magnesium hafnium nitride MgHf4N5, (001)-oriented slab, thickness ≈ 9 Å, indexed as {100} in the underlying cubic cell, Zn substituted for the outermost Mg | r²SCAN | workfunction: 1.78 eV
CaRu4Sn6 intermetallic (#121), (001) surface, 9.8 Å thick | HSE | workfunction: 4.67 eV
NbCu2 intermetallic (#139), (101) surface, 10.5 Å thick | HSE12s | workfunction: 4.32 eV
Y2ScIn2 intermetallic (#127), (101) surface, 7.6 Å thick | HSE | workfunction: 3.42 eV
ZrCoGe (Pnma), (001) surface, 10.7 Å film | DFT-LDA | workfunction: 3.69 eV
magnesium nickel nitride MgNiN (#123), (110) surface, 11.0 Å thick | DFT-LDA | workfunction: 4.26 eV
Ir4Zn5 intermetallic, (110)-oriented slab, thickness ≈ 11 Å, indexed as {100} in the underlying cubic cell, Li substituted for the outermost Zn | GGA-PBEsol | workfunction: 4.51 eV
lanthanum cobalt nickel arsenide LaCoNiAs2, (100)-oriented slab, ~8 Å thick | HSE (remark: doubtful) | workfunction: 4.10 eV
Sc4C2F3, substitutional nitrogen impurity at the carbon site in a sheet, sublattice concentration 1/8 | r2SCAN+D3(BJ)-ATM | workfunction: 3.72 eV
ScPdGa intermetallic (#187), (11-20) surface, 13.1 Å thick | HSE | workfunction: 4.38 eV
BaPd2Ga intermetallic (#194), (10-10) surface, 7.6 Å thick | GGA-PBEsol | workfunction: 3.21 eV
MoMn2Ga (Fm-3m), (110) surface, 8.2 Å film | optB86b-vdW (remark: doubtful) | workfunction: 4.71 eV
Hf2S (P63/mmc), (11-20) surface, 6.7 Å film | GGA-PBEsol | workfunction: 3.52 eV
RhPd5 (P4/mmm), (110) surface, 7.7 Å film | HSE | workfunction: 5.13 eV
MnPt3Cu intermetallic (#63), (001) surface, 7.7 Å thick | HSE12s (remark: not the ground state) | workfunction: 4.81 eV
potassium hexafluoroplatinate(V), (11-20)-oriented slab, about 7 Å thick, with chlorine in place of the outermost fluorine | HSE (remark: doubtful: this k-mesh is coarse for a metal) | workfunction: 7.61 eV